{"formula": "Hf2ZrTaTi8", "sg": "C2/m", "xc": "HSE12s", "density of states within about 0.4 eV of the Fermi level [states/eV per atom]": 0.821, "energy of mixing from HfZrTi4 and HfTaTi4 in the Immm structure [meV/atom]": 5.381}
{"formula": "Mg4CuAg3Al4", "sg": "P2/m", "xc": "DFT (PBEsol)", "density of states within about 0.4 eV of the Fermi level [states/eV per atom]": 0.269, "shear modulus (Hill average) [GPa]": 44.76, "Young's modulus (Hill average) [GPa]": 113.8, "highest zone-centre vibration of the computed cell [cm⁻¹]": 411.4, "energy of mixing from MgCuAl and MgAgAl in the Imma structure [meV/atom]": 4.019, "Poisson's ratio (Hill average)": 0.271}
{"formula": "AgS2", "sg": "Pa-3", "xc": "DFT (PBEsol)", "density of states within about 0.4 eV of the Fermi level [states/eV per atom]": 0.455, "shear modulus (Hill average) [GPa]": 20.92, "Young's modulus (Hill average) [GPa]": 57.31, "elastic constant C11 [GPa]": 99.14, "elastic constant C12 [GPa]": 60.55, "elastic constant C44 [GPa]": 22.08}
{"formula": "GaInV10", "sg": "C2/m", "xc": "hybrid DFT (HSE06)", "density of states within about 0.4 eV of the Fermi level [states/eV per atom]": 0.548, "shear modulus (Hill average) [GPa]": 82.01, "Young's modulus (Hill average) [GPa]": 214.0, "highest zone-centre vibration of the computed cell [cm⁻¹]": 335.4, "energy of mixing from V5In and V5Ga in the Cmmm structure [meV/atom]": 8.747, "Poisson's ratio (Hill average)": 0.305}